α-quartz SiO₂ (P3₂21), H–S complex (Hᵢ–S_O), ground-state configuration in each charge state by DFT-r2SCAN (remark: not checked against measurements) → Ω_rel for q = +1 with EF at the valence-band maximum 18.2 Å3, relaxation volume for q = +1, EF at the CBM 33.1 Å3, sensitivity of the defect formation energy to biaxial tensile strain in the (001) plane, charge state +1, electron chemical potential at the VBM -71 meV/%, strain derivative of the defect formation energy for uniaxial stress along [100] (tensile strain positive), charge state +1, EF at the VBM, minimum over defect orientations -59 meV/%, max ∂E_form/∂ε for [100] uniaxial stress, tension positive, maximum taken over orientations, charge state q = +1, εF = VBM -11 meV/%
TaN (P-62m), sulfur trapped by the nitrogen vacancy, S coordination: 5 Ta + 2 N by DFT-r2SCAN (remark: rough, from a coarse k-mesh) → V_rel 10.8 Å3
beta-Ga₂O₃ (C2/m), vacancy–Be complex (V_O–Be_Ga), ground-state configuration in each charge state by DFT-HSE06 (remark: not checked against measurements) → Ω_rel for q = -1 with EF at the valence-band maximum -2.4 Å3, relaxation volume for q = -1, EF at the CBM -9.8 Å3, sensitivity of the defect formation energy to biaxial tensile strain in the (001) plane, charge state -1, electron chemical potential at the VBM 84 meV/%, linear coefficient of E_f(ε) for uniaxial stress in the [100] direction, ε > 0 in tension, charge state -1, εF at the VBM -71 meV/%
m-HfO₂, W–Sr complex (W_Hf–Sr_Hf), ground-state configuration in each charge state by DFT-r2SCAN (remark: not checked against measurements) → Ω_rel for q = -1 with EF at the valence-band maximum 8.6 Å3, relaxation volume for q = -1, EF at the CBM 7.8 Å3
β-SiC, Sc incorporated on the Si sublattice (Sc_Si), ground-state configuration in each charge state by DD-r²SCAN (remark: the spin is unsure; not checked against measurements) → Ω_rel for q = +1 with EF at the valence-band maximum 9.2 Å3, relaxation volume for q = +1, EF at the CBM 8.9 Å3, minimum dE_f/dε over defect orientations for biaxial tensile strain in the (001) plane, q = +1, EF at the VBM -189 meV/%, upper bound over defect orientations of the formation energy change per unit tensile biaxial strain in the (001) plane, charge +1, Fermi level at VBM -178 meV/%, strain derivative of the defect formation energy for uniaxial stress along [110] (tensile strain positive), charge state +1, EF at the VBM, minimum over defect orientations -104 meV/%, max ∂E_form/∂ε for [110] uniaxial stress, tension positive, maximum taken over orientations, charge state q = +1, εF = VBM -94 meV/%
GaN, N–Fe complex (Nᵢ–Fe_Ga), ground-state configuration in each charge state by DFT-HSE06 (remark: not checked against measurements) → Ω_rel for q = +1 with EF at the valence-band maximum 12.1 Å3, relaxation volume for q = +1, EF at the CBM 18.2 Å3, sensitivity of the defect formation energy to biaxial tensile strain in the (001) plane, charge state +1, electron chemical potential at the VBM -307 meV/%, strain derivative of the defect formation energy for uniaxial stress along [100] (tensile strain positive), charge state +1, EF at the VBM, minimum over defect orientations -132 meV/%, max ∂E_form/∂ε for [100] uniaxial stress, tension positive, maximum taken over orientations, charge state q = +1, εF = VBM -48 meV/%
GaP, Sb interstitial (Sbᵢ), in the lowest-lying minimum on its diffusion path by DFT-r2SCAN (remark: a rival form or path lies close; not checked against measurements) → Ω_rel for q = +1 with EF at the valence-band maximum 37.3 Å3, relaxation volume for q = +1, EF at the CBM 34.2 Å3
α-Al2O3 (R-3c), F on O's site next to Zn on Al's site, in its lowest form at each charge by HSEsol (remark: not checked against measurements) → Ω_rel for q = -2 with EF at the valence-band maximum 11.2 Å3, relaxation volume for q = -2, EF at the CBM -4.6 Å3, sensitivity of the defect formation energy to biaxial tensile strain in the (001) plane, charge state -2, electron chemical potential at the VBM -495 meV/%, strain derivative of the defect formation energy for uniaxial stress along [100] (tensile strain positive), charge state -2, EF at the VBM, minimum over defect orientations -211 meV/%, max ∂E_form/∂ε for [100] uniaxial stress, tension positive, maximum taken over orientations, charge state q = -2, εF = VBM -152 meV/%
GaAs, H–Se complex (Hᵢ–Se_As), ground-state configuration in each charge state by DFT-r2SCAN (remark: the pair may not be bound) → Ω_rel for q = +2 with EF at the valence-band maximum 18.7 Å3, relaxation volume for q = +2, EF at the CBM 54.2 Å3, minimum dE_f/dε over defect orientations for biaxial tensile strain in the (001) plane, q = +2, EF at the VBM -98 meV/%, upper bound over defect orientations of the formation energy change per unit tensile biaxial strain in the (001) plane, charge +2, Fermi level at VBM -96 meV/%, strain derivative of the defect formation energy for uniaxial stress along [110] (tensile strain positive), charge state +2, EF at the VBM, minimum over defect orientations -62 meV/%, max ∂E_form/∂ε for [110] uniaxial stress, tension positive, maximum taken over orientations, charge state q = +2, εF = VBM -34 meV/%
HfZrO₄ (Pc), H–Sr complex (Hᵢ–Sr_Hf), ordered alloy, ground-state structure in each charge state by DFT-HSE06 (remark: not checked against measurements) → Ω_rel for q = -3 with EF at the valence-band maximum 17.1 Å3, relaxation volume for q = -3, EF at the CBM 11.9 Å3, sensitivity of the defect formation energy to biaxial tensile strain in the (001) plane, charge state -3, electron chemical potential at the VBM -204 meV/%, linear coefficient of E_f(ε) for uniaxial stress in the [100] direction, ε > 0 in tension, charge state -3, εF at the VBM -10 meV/%
monoclinic ZrO₂, Pd interstitial (Pdᵢ), in the lowest-lying minimum on its diffusion path by DFT-r2SCAN (remark: not checked against measurements) → Ω_rel for q = +2 with EF at the valence-band maximum 11.0 Å3, relaxation volume for q = +2, EF at the CBM 11.2 Å3
Si, Zn–Sn complex (Zn_Si–Sn_Si), ground-state configuration in each charge state by DFT-r2SCAN → Ω_rel for q = -2 with EF at the valence-band maximum 12.4 Å3, relaxation volume for q = -2, EF at the CBM 18.1 Å3, sensitivity of the defect formation energy to biaxial tensile strain in the (001) plane, charge state -2, electron chemical potential at the VBM -95 meV/%, strain derivative of the defect formation energy for uniaxial stress along [110] (tensile strain positive), charge state -2, EF at the VBM, minimum over defect orientations -48 meV/%, max ∂E_form/∂ε for [110] uniaxial stress, tension positive, maximum taken over orientations, charge state q = -2, εF = VBM -41 meV/%
rutile SnO2 (P42/mnm), Sc on Sn's site, in its lowest form at each charge by DFT-HSE06 (remark: not checked against measurements) → Ω_rel for q = +1 with EF at the valence-band maximum 4.3 Å3, relaxation volume for q = +1, EF at the CBM 13.1 Å3
AlN, Si–Ca complex (Si_Al–Ca_Al), ground-state configuration in each charge state by DD-r²SCAN (remark: not checked against measurements) → Ω_rel for q = +1 with EF at the valence-band maximum 8.4 Å3, relaxation volume for q = +1, EF at the CBM 15.4 Å3, sensitivity of the defect formation energy to biaxial tensile strain in the (001) plane, charge state +1, electron chemical potential at the VBM -114 meV/%, strain derivative of the defect formation energy for uniaxial stress along [100] (tensile strain positive), charge state +1, EF at the VBM, minimum over defect orientations -66 meV/%, max ∂E_form/∂ε for [100] uniaxial stress, tension positive, maximum taken over orientations, charge state q = +1, εF = VBM -28 meV/%
zinc-blende GaSb (F-43m), Ti on Ga's site, in its lowest form at each charge by DD-r²SCAN (remark: not checked against measurements) → Ω_rel for q = -1 with EF at the valence-band maximum 9.0 Å3, relaxation volume for q = -1, EF at the CBM -14.3 Å3, sensitivity of the defect formation energy to biaxial tensile strain in the (001) plane, charge state -1, electron chemical potential at the VBM -36 meV/%, linear coefficient of E_f(ε) for uniaxial stress in the [110] direction, ε > 0 in tension, charge state -1, εF at the VBM -17 meV/%